DFT results

compound	symmetry	case	theory	surface energy [J/m²]
SrTeF₆	C2/m, #12	(100) face, film 8.9 angstroms in thickness	DFT-PBEsol	0.16